Calculated properties

Sc2IrPt3Ge4 [P-4m2] by r²SCAN -> abs(CQ) for Ir 89.6 MHz, highest nuclear quadrupole resonance frequency of iridium 44.8 MHz
Hf4FeRh3 [P4/mmm] by r2SCAN + SOC -> magnetocrystalline anisotropy K 0.058 MJ/m³, magnetic anisotropy ΔE 0.049 meV per magnetic atom
Y6RuS4 [Cmcm] by r²SCAN -> universal elastic anisotropy (AU) 0.47
La6RuCl11 [C2/m] by r2SCAN+rVV10 -> first-neighbor distance r(La–Ru) 2.55 Å, first-neighbor distance r(La–Cl) 2.89 Å
La2IrPd3Si4 [P-4m2], 193Ir Mössbauer spectrum by r²SCAN -> Mössbauer quadrupole splitting of iridium -1.85 mm/s, iridium electric field gradient (Vzz) -12.0 ×10²¹ V/m², asymmetry parameter η of the Ir EFG tensor 0.00
La5AuGa4 [P4/mmm], 197Au Mössbauer spectrum by r²SCAN -> Mössbauer quadrupole splitting of gold -0.62 mm/s, gold electric field gradient (Vzz) -5.85 ×10²¹ V/m², asymmetry parameter η of the Au EFG tensor 0.00
amorphous Al0.8Si0.2O0.36N0.83/InAlAs2 stack by r2SCAN with hybrid band edges (remark: a learned potential made the glass; this method failed its lab check) -> conduction band offset Ec(insulator) − Ec(semiconductor) 1.685 eV
VPd6Zn [P4/mmm] by r²SCAN -> mean spins by Hirshfeld partitioning (V) 1.30 μB
GeNbSe4 [P21] by r2SCAN+rVV10 -> in-plane effective electron mass m*e,∥ 0.40 m0, n-type DOS effective mass 0.77 m0, conduction band effective density of states Nc at 300 K 1.7e+19 cm⁻³, energy difference between the first and second conduction bands 0.06 eV, hole effective mass mp* 4.7 m0, intralayer hole effective mass 4.9 m0
HfZrAu2Ge4 [P4mm], gold-197 Mössbauer spectra by r²SCAN -> Mössbauer quadrupole splitting of gold 0.72 mm/s, gold electric field gradient (Vzz) 6.74 ×10²¹ V/m², asymmetry parameter η of the Au EFG tensor 0.01
SrIrPdGaSn [P4/nmm] by r²SCAN -> iridium electric field gradient (Vzz) 4.71 ×10²¹ V/m², asymmetry parameter η of the Ir EFG tensor 0.00
Sr2SnO4 [Cmce], Al-on-Sn substitution (AlSn), growth conditions most conducive to defect formation by r2SCAN with HSE06 band edges (remark: further charges may be stable) -> formation energy (EF = Eg/2) 0.27 eV